When the band of the antisymmetric Mo-Cl stretch of Cl bonded to Mo (one mode per cell) at the reacting site after the step O-H* + (O)2MoCl3* → (O)3MoCl2* + HCl (earlier: MoCl5 binds at O-H and loses Cl as HCl, then the grafted group loses Cl as HCl to another O-H) on amorphous SiO2 with 4.1 OH/nm² (cell covering 1.5 square nanometres) is calculated with rev-vdW-DF2 (remark: not checked against measurements; one small patch, and a learned potential made the glass; the product may have lower forms; less sure, as it couples to atoms that were held), the out-of-plane IR intensity per cell is 11 km/mol.